According to DFT-r2SCAN, an In atom (bonded to 6 O; 3.75 Å from the defect) at interstitial H (charge +1; as a hydroxyl; nearest metals In at 2.6 Å, In at 2.6 Å, In at 2.7 Å, In at 3.1 Å and In at 3.3 Å) in In2O3 in the amorphous phase (remark: such values missed their lab check, which had only other elements; a learned potential made the glass) has a C_Q(¹¹⁵In) of -237 MHz and an asymmetry ηQ of the quadrupole coupling tensor of 0.71. According to RPBE//r2SCAN+rVV10, the etch step (*Si)SiH3 + H(g) → *Si• + SiH4(g) (H• breaking the last Si-Si back bond; once the site has reacted with 2 H2) on Si(100)-(2×1) passivated with one H per dimer atom (two per dimer) (1.18 nm² cell) (remark: r2SCAN+rVV10 missed its lab check on barriers; no saddle was found; semilocal DFT tends to lower or remove radicals' barriers) has a largest cumulative energy rise from any state to a later one on the reaction and desorption pathway of 0.00 eV. According to ωB97M-V//ωB97X-D3(BJ), the gas-phase dissociative ionization e⁻ + FeOF2 → FeOF⁺ + F + 2 e⁻ (remark: not checked against measurements; a ground state's spin is unsure) has an Eth (thermochemical, 0 K) of 14.25 eV. At the harmonic transition-state theory on rev-vdW-DF2 level, HCl* dissociation into Cl* and H* on N-precovered, Si-terminated tetragonal MoSi2(112) (9.7 N/nm²) (1.24 nm² cell) (remark: this method missed its lab check on clean surfaces' barriers; the surface itself rearranges; an adsorbed state may be short-lived; only a state on top of the layer, and a chemisorbed one may have been missed; the layer has a lower arrangement that the search missed; the barrier may be too high, as the path starts above the reactants' lowest state; may include a further rebuilding of the surface) shows a log10(kf/s⁻¹) at 200 °C of 8.0, a log10(kf/s⁻¹) at 300 °C of 8.8 and a log10(kf/s⁻¹) at 400 °C of 9.5. At the r2SCAN molecular dynamics level, the recoil ejection of GeH2 from the surface of Si0.5Ge0.5(100)-(2×1):H surface (initially one H per dimer atom) with HF added at a coverage of 1.6 nm⁻² (kick along the outward normal to the group GeH2 as a whole, which has 1 Ge-Ge and 1 Ge-Si bonds to the surface and whose Ge lies 1.34 Å below the highest atom, 1.22 nm² cell at 0 K, one trajectory after a recoil of 5.498 eV) shows a potential energy gain after 14.8 fs of 0.81 eV, a potential energy gain after 29.8 fs of 2.04 eV, a potential energy gain after 49.3 fs of 3.27 eV, a potential energy gain after 80.8 fs of 4.11 eV and a potential energy gain after 131.8 fs of 4.48 eV. At the RPBE at r2SCAN's lattice level, the (V(Si) + H(i)) complex in tetragonal HfSiO4 (I41/amd) (charge -3, C1 but nearly Cs symmetry) shows a d(H–O) at the defect of 0.996 Å and a H...O separation between the hydrogen of the defect and the closest acceptor it points towards of 1.794 Å. According to DFT-r2SCAN, tetragonal (P42/nmc) HfO2 with Y on 12.5% of the cation sites and compensating vacancies on 3.12% of the O sites, with the dopants clustered on neighbouring sites (stress-free, Hf28Y4O62 cell) (remark: the same calculation in r2SCAN+rVV10 missed its lab check; the tetragonal cell is distorted, and is tetragonal only on average; the cell is held, and may deform if free; linear only in small fields; functionals disagree widely) has a mean static dielectric constant at fixed strain of 32.2, a lowest principal low-frequency permittivity at constant strain, electronic plus ionic of 20.0, a middle principal static relative permittivity at fixed strain of 33.5 and a greatest principal value of the static relative permittivity tensor at zero strain change of 43.2. According to optB86b-vdW, a 3-layer stack of GaSe in AbbA BccB AbbA stacking (sites lettered from the bottom, anions in capitals) (remark: not checked against measurements) has a theoretical bandgap of 1.23 eV. At the HSE06 (relaxed in HSE06) level, Cl_O in amorphous In-Ga-Zn-O (In:Ga:Zn = 1:4:1) (at an O site originally bonded to Zn at 1.96 Å, Zn at 1.98 Å, Ga at 2.02 Å, In at 2.17 Å) (remark: a learned potential made the glass; not checked against measurements; one site in one model) shows a reaction energy for filling the oxygen vacancy with ½Cl2 (charge state 0 → +1, Fermi level at the CBM, negative if favorable) of -1.32 eV and a reaction energy for filling the oxygen vacancy with ½Cl2 (charge state +2 → +1, Fermi level at the CBM, negative if favorable) of -1.73 eV. According to DFT-r2SCAN, an O atom (bonded to 2 In, 1 Ga and 1 Zn; 3.32 Å from the defect) at an O vacancy holding two H (charge +2; as one H on metal and a hydroxyl; the missing O was bonded to 3 In; nearest metals In at 2.0 Å, In at 2.3 Å, In at 2.6 Å, In at 2.9 Å and In at 3.3 Å) in amorphous In-Ga-Zn oxide (In:Ga:Zn = 5:1:6) (remark: such values missed their lab check; a learned potential made the glass) has a NQCC C_Q for ¹⁷O of 1.92 MHz and an asymmetry ηQ of the quadrupole coupling tensor of 0.83. At the harmonic transition-state theory on r2SCAN+rVV10//rev-vdW-DF2 level, the reaction chain-C6* → 2 CCC* on Co/Si-terminated CoSi(100) (chain-C6: a chain of bare carbon atoms) (remark: the same calculation in rev-vdW-DF2 missed its lab check on barriers; the barrier may be far too high, as the path may not begin at the reactant's lowest pose; the slab's lower magnetic state isn't used) shows a log10(kf/s⁻¹) at 200 °C of -3.9, a log10(kf/s⁻¹) at 300 °C of -1.1, a log10(kf/s⁻¹) at 400 °C of 0.9 and a log10 kb (s⁻¹ per site, unit coverages) at 300 °C of -1.3. At the r2SCAN+rVV10 level, the reaction Co(C5H5)(CO)* → Co(C5H5)* + CO* (further dissociation; following CoCp(CO)2 → Co(C5H5)(CO)* + CO*; the grafted Co is bonded to three Ru of the surface) on bare Ru(0001) (1.01 nm² cell) shows a zero-point vibrational contribution to the energy of reaction of 0.00 eV. According to harmonic transition-state theory on optB88-vdW//rev-vdW-DF2, NHCH2CH2N(a) → NCH2CH2N(a) + H(a) on NiAl(110)-Al/Ni (remark: the same calculation in rev-vdW-DF2 missed its lab check on barriers) has a log10(kf/s⁻¹) at 200 °C of 3.9, a log10(kf/s⁻¹) at 300 °C of 5.6, a log10(kf/s⁻¹) at 400 °C of 6.8 and a log10 kb (s⁻¹ per site, unit coverages) at 300 °C of 3.9. According to DFT-HSE06, the Gd(C) defect in beta-SiC (remark: a less sure level; a charge may not be stable; not checked against measurements; 4f levels left out) has a (3+/4+) defect level above the top of the valence band of 0.23 eV and a (3+/4+) defect level below the bottom of the conduction band of 2.00 eV. At the r2SCAN ΔSCF on r2SCAN+rVV10 geometries level, a surface Hf atom (bonded to 5 O, and to F of the adsorbate; 2.0 Å below the adsorbate-free surface's top heavy atom) beside reacted NF3 (split into FN (on O) and 2 × F (on Hf)) on (-111)-oriented monoclinic HfO2 after surface hydroxylation (2.3 × 10¹⁴ terminal and 2.3 × 10¹⁴ bridging OH groups/cm²) (coverage 0.76 per nm²) (remark: its lab check passed, but had no case like this; other products may be lower; less sure for a transition metal in a compound) shows a XPS chemical shift of Hf 4f7/2 from the substrate component of 0.41 eV, a Hf 4f7/2 BE shift from the substrate line (initial-state part only) of 0.25 eV and a final-state component of the Hf 4f7/2 CLS (referenced to the substrate line) of 0.16 eV. According to ωB97M(2) with measured sublimation enthalpies and rev-vdW-DF2's formation energy of the solid, the reaction TiBr4(gas) + 4 SiH2I2(gas) ⟶ TiSi2(solid) + 2 SiI2(gas) + 4 HBr(gas) + 4 HI(gas) (remark: the same calculation in ωB97M-V missed its lab check) has an enthalpy change of the reaction at 298 K of 7.85 eV. At the ωB97X-D3(BJ) level, gaseous HCl⁺ (doublet, cation of: hydrogen chloride) shows a r(Cl-H) of 1.318 Å. According to PBE0-D3(BJ), gaseous Ti(C5Me5)Br3 has a shortest Ti-C distance, centre to ligand of 2.338 Å, a longest Ti-C bond length, centre to ligand of 2.355 Å, a central-atom-to-ligand Ti-Br distance of 2.378 Å, a central Ti atomic charge from intrinsic atomic orbitals of 1.10 e and a central-atom Ti charge from Bader charge analysis of 1.86 e. According to DFT-r2SCAN, near-interfacial H_i defect in an a-Hf0.5Zr0.5O2/a-SiO2 stack (4.5 Å into the amorphous Hf0.5Zr0.5O2 from interface 1, bonded to 1 O at charge +2, bonded to 1 Hf + 1 Zr at charge -2, Fermi level at the VBM of amorphous Hf0.5Zr0.5O2, against H2 molecules) (remark: one site in one model; the H stays a proton, with its electrons on the stack's own atoms; not checked against measurements) has a formation energy of the 0 charge state of 1.67 eV. At the transition-state theory on r2SCAN+rVV10 (no better than guessing on published processes) level, the initial uptake of bis(ethylcyclopentadienyl)ruthenium after the inhibitor pyridine (100 Pa; a layer with a one-molecule gap in each cell wherever it stays) on adsorbate-free Mo(110) against model SiOCH (methylated a-SiO2, 2.8 Si-bound CH3 and 1.4 OH per square nanometre) (precursor at 10 Pa) (remark: this method missed its lab check on sticking probabilities; first steps on ideal surfaces, not a film's selectivity; one patch of a glass that a learned potential made; the limits are for a further step that takes 1 s or no time; the slab may have a lower form; this approach missed its lab check on selectivity; uptake on Mo(110) may be too high; uptake on SiOCH may be too high) shows a log10 uptake-rate ratio, Mo(110) over SiOCH, at 150 °C (lower bound) of 12.7 and an upper bound on log10 of the uptake-rate ratio, Mo(110) to SiOCH, at 150 °C of 16.7. According to LAK on r2SCAN geometries, an O vacancy holding one H (charge 0; as H on metal; the missing O was bonded to 2 Ga and 1 Zn; nearest metals Zn at 1.4 Å, Ga at 1.9 Å, Ga at 2.3 Å, Zn at 3.1 Å and Zn at 3.7 Å) in amorphous phase of In-Ga-Zn-O with 1:3:2 cation stoichiometry (remark: not checked against measurements; a learned potential made the glass; this form is never the stable one in HSE06) has a standard deviation σ of the entire In, Ga and H hyperfine pattern in ESR of 55.9 mT, a residual In, Ga and H hyperfine-induced ESR width without the dominant nucleus (SD of the full spectrum about its centre) of 3.9 mT and a spin participation number divided by the number of atoms in the cell (N ≈ 170) of 0.045. According to r2SCAN ΔSCF on r2SCAN+rVV10 geometries, a C atom (in C3H7Cl2Si; bonded to 3 H and C) of reacted Si(nPr)Cl3 (split into C3H7Cl2Si (on O) and Cl (on Mo)) on Mo(110), with half a layer of O in threefold hollows (2×1) (coverage 0.89 per nm²) (remark: not checked against measurements; other products may be lower) has a core-level C 1s binding-energy shift (relative to C bonded to 3 H and C in gaseous Si(nPr)Cl3, after adding the adsorbate-free surface's work function) of -1.17 eV, an initial-state part of the C 1s shift (relative to C bonded to 3 H and C in gaseous Si(nPr)Cl3, after adding the adsorbate-free surface's work function) of 0.39 eV and a final-state (screening) part of the C 1s shift (relative to C bonded to 3 H and C in gaseous Si(nPr)Cl3, after adding the adsorbate-free surface's work function) of -1.56 eV. According to scalar-relativistic PBE0, an isolated pair of neutral Sb and Au atoms (lowest electronic state found, head-on collision, by centre-of-mass energy) (remark: not checked against measurements) has a minimum approach distance at an energy of 1000 eV of 0.766 Å and a minimum approach distance at an energy of 3000 eV of 0.564 Å. At the LAK ΔSCF on r2SCAN geometries level, a Ga atom (neighbours O at 1.83, 1.85, 1.86 and 1.87 Å; nearest metal Ga at 2.94 Å) in amorphous In-Ga oxide (In:Ga = 1:1) (defect-free, quenched sample 4) (remark: not checked against measurements; a learned potential made the glass) shows a core-electron binding energy shift ΔCEBE of Ga 2p from the Ga mean in the defect-free film of 0.21 eV. At the r2SCAN-D4//rev-vdW-DF2 level, solid Zr(C17H16)(Me)2 (C17H16 has SMILES CC(C)(c1ccc[cH-]1)c1cc[c-]2ccccc12) (molecular crystal, space group P-1, 2 formula units per primitive cell) (remark: the same calculation in rev-vdW-DF2 missed its lab check on differences between like compounds) shows a static-lattice sublimation energy of 112.0 kJ/mol, an enthalpy of sublimation at 298 K, estimated as the static sublimation energy minus 2RT of 107.0 kJ/mol and a D4 dispersion correction to the static sublimation energy of 71.0 kJ/mol. According to r2SCAN with HSE06 band edges, the P(N) defect in α-Si3N4 (on the 6c site with 3 Si neighbours at a mean 1.73 Å, in the growth that favours it most, with chemical potentials relative to the elements of -0.11 eV for P and -2.04 eV for N) (remark: not converged with the cell's size; an unsure finite-size correction; not checked against measurements) has a defect formation energy at the valence band maximum (q = -3) of 19.70 eV and a defect formation energy at the valence band maximum (q = -4) of 25.75 eV. According to ωB97M-V//ωB97X-D3(BJ), the gas-phase electron-impact dissociative ionization YS + e⁻ → S⁺ + Y + 2e⁻ (remark: not checked against measurements; an atom's spin-orbit lowering may be too small) has an Eth (thermochemical, 0 K) of 15.51 eV. According to DD-PBE0, interstitial chlorine in amorphous indium gallium oxide (In:Ga = 1:2) (mean over sites, Fermi level at the conduction band minimum, against ½Cl2) (remark: a learned potential made the glass; not checked against measurements) has an energy required to form the defect in charge state -1 of -0.91 eV. According to HISS, O_i in amorphous InGaZnO4 with a low mass density of 4.75 g/cm³ (at a site where it rests at charge 0 as a peroxide ion, with O bonded to Zn at 1.92 Å, In at 2.20 Å, and O bonded to In at 2.14 Å, In at 2.31 Å, Fermi level at the conduction band minimum, against ½O2) (remark: a learned potential made the glass; not checked against measurements, and a related check on crystals missed; a single hole may be bound too weakly; one site in one model; includes a lasting rearrangement of the glass) has an energy required to form the defect in charge state -1 of 0.10 eV. According to r2SCAN ΔSCF on HSE06 geometries, an Al atom (bonded to 4 O at 1.76 to 1.78 Å; 5.1 Å into the amorphous Al2O3 from the interface) in a stack of a-Al2O3-coated a-Si3N4 (remark: atoms' shifts narrowly missed their lab check; one small model of the interface; the frozen core made Al's shifts 12% off in test molecules) has a ΔBE(Al 2p) vs. the amorphous Al2O3 interior mean of -0.04 eV. At the optB88-vdW//rev-vdW-DF2 level, cyclo[CHCHCHCHCHCHCHCH]* ring opening to CHCHCHCHCHCHCHCH* over Cu(111) (remark: the same calculation in rev-vdW-DF2 missed its lab check; only an estimate, as no saddle converged) shows an activation barrier relative to the adsorbed reactant of 2.12 eV and an energy of the activated complex relative to the reactant in the gas phase of 0.40 eV. According to B3LYP-D4/C-PCM, the breaking of the Ge-Ge bond by HF in aqueous solution (SiGe modeled as the cluster Ge(SiH3)2(OH)-GeH3) (3 further explicit waters, etchant at 1 mol/L, direct path with no adduct) (remark: this method missed its lab check; ωB97M-V's barriers for Ge and SiGe are far above those from measured etch rates) has a ΔG at 25 °C from the lower to the upper of the two points defining the ωB97M-V barrier of 144.7 kJ/mol.